r2SCAN meta-GGA run on CuRh2Te4 (Fd-3m) finished: shear modulus μ = 25.4 GPa, Young's modulus = 69.1 GPa, ν = 0.36, calculated density = 7.73 g/cc, inverse volume compressibility = 81.8 GPa, AU = 0.15
r2SCAN+rVV10 run on C3H5N7O7 (Pc) finished: average Bader volume of C = 8.0 Å3, average Bader volume of H = 2.7 Å3, average Bader volume of O = 15.0 Å3, average Bader volume of N = 9.4 Å3